First-principles data

* tetragonal Pd5SnSe2 (space group I4/mmm): rev-vdW-DF2 computed band gap 0.00 eV